Calculations on the reaction O-Si(SiCl3)Cl2* + iPrOH → O-Si(SiCl3)Cl(OiPr)* + HCl (co-reactant's ligand exchange; following O-H* + Si2Cl6 → O-Si(SiCl3)Cl2* + HCl; the grafted Si is bonded to one O of the surface; SiCl3 = trichlorosilyl) on α-cristobalite SiO$_{2}$(101) slab with 4.9 single Si–OH groups per square nanometer of surface (simulation cell of area 1.63 nm²) with HSE06-D3(BJ)//r²SCAN+rVV10 with a CCSD(T) cluster correction (remark: not checked against measurements) yield an adsorption energy before reaction (negative if bound) of -0.86 eV, a reaction energy (from the separated reactants to the separated products) of -0.38 eV, a reaction energy (from the separated reactants to the adsorbed products, before desorption) of -0.84 eV and a desorption energy of the gaseous product of 0.46 eV.